With WC, we obtain for the (010) face of SrPt2In2 in No. 12 (film 8.8 angstroms in thickness) an electronic density of states near the Fermi level (within about 0.2 eV) of 0.544 states/eV per atom.
Calculations on the (110) face of half-Heusler MgPdSb (film 11.1 angstroms in thickness) with DFT-LDA (remark: doubtful: it includes the strain energy of another functional's geometry) yield a surface formation energy of 1.05 J/m^2.
Calculations on an ultrathin sheet of InSe2 with MS0 yield an ionization energy of 5.84 eV.
Calculations on the (010) face of Nb5TiC6 in No. 12 (film 14.1 angstroms in thickness) with DFT (PBEsol) yield a surface formation energy of 3.50 J/m^2.